r2SCAN+rVV10 predicts that a Cl atom (in C3H7Cl2Si; bonded to Si, and to Zr of the surface; Cl-Si 2.25 Å, Cl-surface Zr 2.73 Å) of reacted Si(nPr)Cl3 (split into C3H7Cl2Si (on O and Zr) and Cl (on Zr)) on hydroxylated monoclinic ZrO2(-111), with 4.5 bridging OH per nm² (coverage 0.75 per nm²) (remark: other products may be lower) has a height above the topmost non-hydrogen atom of the adsorbate-free surface of 1.1 Å. r2SCAN+rVV10 on rev-vdW-DF2 geometries gives an ordered monolayer of the thiol C12H26S (R-SH → RS* + ½ H2, R = dodecyl) on unmodified copper (111) (4.55 molecules/nm², 1 per cell) (remark: not checked against measurements; without the metal adatoms that real thiolates bind) a SAM formation energy per molecule vs the unfunctionalized surface and gas-phase precursor (negative if exothermic) of -2.26 eV. DFT-r2SCAN predicts that a free-standing 0.45 nm diameter [100] nanowire of TiAl (space group P4/mmm) (indices of the four-atom cell, 4 atoms per repeat, as Al2Ti2) (remark: not checked against measurements; magnetic here, unlike the bulk, perhaps spuriously) has an energy ΔE above the bulk crystalline phase (T = 0 K) of 1.933 eV per atom and an effective surface energy γ_eff at 0 K (excess energy per nominal area) of 2.19 J m⁻². DD-PBE0 on HSE06 geometries predicts that a Cu interstitial defect paired with substitutional B on the Si site in quartz (silica) (space group #154) (charge -1, spin 1/2, about C2 symmetry, nucleus: Cu with 2 O at 2.07 Å and 1 Si at 2.34 Å, part of the defect and with the most spin) (remark: transition-metal guests' couplings missed their lab check; this charge is never the stable one; much of the isotropic part may be the PAW potential's error; the orbital term is left out, and may be large) has an A_iso(⁶³Cu) of 3088 MHz. scalar-relativistic r2SCAN gives an isolated pair of neutral Fe and I atoms (lowest electronic state found, spin-unrestricted) a mean-square total spin ⟨S²⟩ at a distance of 2.2 Å of 3.84. DD-r2SCAN gives interstitial Ca in diamond cubic Si (space group Fd-3m) (in its lowest form at each charge) a minimum principal component of the elastic dipole tensor, charge state +1, Fermi level at the valence band maximum (positive for expansion) of 13.1 eV, an elastic dipole P_mid (intermediate eigenvalue, positive for outward expansion of the crystal), charge +1, EF = VBM of 13.4 eV and a largest principal value of the elastic dipole tensor in charge state +1 with the Fermi level at the VBM (positive for lattice expansion) of 13.4 eV. rev-vdW-DF2 gives the band of the antisymmetric Ge-H stretch of GeH3 bonded to Ge (2 modes per cell) at the reacting site before the step GeH3* → GeH* + H2(g) (at the two atoms of one dimer (Ge-GeH3 and Ge-H)) on Ge(001)-(2×1):H surface (termination intact outside the sites involved) (slab model with a cell area of 2.6 nm²) (remark: not checked against measurements) an infrared intensity per cell for polarization perpendicular to the surface of 6.9 km/mol. transition-state theory on rev-vdW-DF2//r2SCAN+rVV10 gives the reaction Hf(NMe2)4 → C8H23HfN4* + H* (by C-H scission; Hf(NMe2)4 = tetrakis(dimethylamido)hafnium) at a full inhibitor layer of methanethiol (bound by MeSH → CH3S* + ½ H2; 6.3 per nm²), less one molecule per cell, on bare Ru(0001) (1.57 nm² cell, gas at 10 Pa) (remark: not checked against measurements; assumes that the H is carried off; the inhibitors move aside, over an unknown barrier; with estimated vibrations) a log10 of the net rate per site in s⁻¹ at 150 °C, ignoring competing reactions of -8.8, a log10 of the net rate per site in s⁻¹ at 250 °C, ignoring competing reactions of -8.4 and a log10 of the net rate per site in s⁻¹ at 350 °C, ignoring competing reactions of -8.1. DFT-HSE06 gives a C vacancy defect paired with substitutional P on the C site in 4H-silicon carbide (space group #186) (4H polytype, charge +2, spin 1/2, on the quasi-cubic site of C and the quasi-cubic site of C, about C1 symmetry, nucleus: Si with 2 C at 1.87 Å, 1 P at 2.21 Å and 1 Si at 2.63 Å, 3.23 Å from the atom with the most spin) (remark: the isotropic part lacks core polarization) a ²⁹Si principal hyperfine coupling constant (smallest in magnitude) of -143 MHz, a ²⁹Si principal hyperfine coupling constant (intermediate in magnitude) of -143 MHz and a largest-magnitude principal value of the ²⁹Si hyperfine tensor of -188 MHz. transition-state theory on r2SCAN+rVV10 predicts that trimethylamine adsorbed on bare TiN(100) (1.16 nm² cell, gas at 10 Pa) (remark: not checked against measurements) has a lg θeq for molecular adsorption at 250 °C, with no reactions considered of -2.8. DFT-r2SCAN predicts that interstitial molecular O2 in amorphous In-Ga-Zn-O with In:Ga:Zn of 1:4:1 (charge -2, as a peroxide ion, with O bonded to Ga at 1.99 Å, Zn at 2.13 Å, and O bonded to Ga at 2.04 Å, Zn at 2.19 Å, In at 2.35 Å) (remark: a learned potential made the glass) has an O–O bond distance of 1.487 Å, a highest harmonic vibrational frequency of the defect atoms (host fixed) of 840 cm^-1 and an avg. Bader charge per atom of that O of -0.70 e. HSE06-D3(BJ)//r2SCAN+rVV10 predicts that the reaction O-H* + Ru(EtCp)2 → O-Ru(EtCp)* + EtCpH (Ru(EtCp)2 = bis(ethylcyclopentadienyl)ruthenium) at a full inhibitor layer of butanethiol (bound by BuSH + OH* → C4H9S* + H2O; 2.7 per nm²) on amorphous TiO2 with 4.1×10¹⁴ OH/cm² (1.46 nm² periodic slab model) (remark: not checked against measurements; one patch of a glass that a learned potential made) has an energy change of reaction from isolated reactants to adsorbed products of 0.79 eV. DFT-r2SCAN gives an O atom (neighbours Zn at 2.01 Å (which has 5 O), In at 2.12 Å (6 O), In at 2.17 Å (6 O), In at 2.23 Å (5 O); 2.52 Å from the defect) at an O vacancy holding two H (charge 0; as two H on metals; the missing O was bonded to 1 In, 1 Ga and 1 Zn; nearest metals Zn at 1.9 Å, Ga at 1.9 Å, In at 2.3 Å, Zn at 3.4 Å and Zn at 3.5 Å) in amorphous mixed oxide of indium, gallium and zinc in the atomic proportions 5:1:6 (remark: not checked against measurements; a learned potential made the glass; with the core hole its sign may differ) an O 1s BE shift (initial state only) vs. mean O BE of the defect-free film of -0.29 eV and an O 1s binding energy shift in the initial-state approximation, relative to the same atom without the defect of -0.26 eV. RPBE//rev-vdW-DF2 gives the reaction WHCl5* + H* → WCl5* + H2* on W(110) (remark: this method puts whole depositions too far uphill; a pose with a barely broken bond is lower) a reaction energy for separately adsorbed reactants and products of -0.29 eV. a collision-limit estimate on r2SCAN-D4//PBE0-D3(BJ) gives the gas-phase reaction TaCl4(NHtBu) → TaCl4 + NHtBu (remark: not checked against measurements) a log10 k∞ (s⁻¹), upper bound, 200 °C of -15.0, a log10 k∞ (s⁻¹), upper bound, 300 °C of -8.9 and a log10 k∞ (s⁻¹), upper bound, 400 °C of -4.7. r2SCAN + Boltzmann transport with a constant mean free path gives hexagonal KAu5 (space group #191) (cell and coordinates from the r²SCAN meta-GGA) (remark: not checked against measurements) an orbital magnetoresistance with the field perpendicular to the current (three-axis average, field × mean free path = 100 T nm) of 2.2 %, an orbital magnetoresistance with the field perpendicular to the current (three-axis average, field × mean free path = 1000 T nm) of 49 %, an orbital LMR at B × MFP = 100 T nm (mean of three axes) of 1.1 % and an orbital LMR at B × MFP = 1000 T nm (mean of three axes) of 20 %.